Simulation summary

formula, space group, functional, theoretical maximum bandgap in the neighbourhood of the Fermi energy [eV], theoretical E_LUMO − E_HOMO [eV]
TiRuFeGe, F-43m, DD-r2SCANH, 0.659, 0.659